Simulation summary

[HSE06+BSE] ScAlN2 (P-4m2): n at 589 nm including e–h interaction = 2.468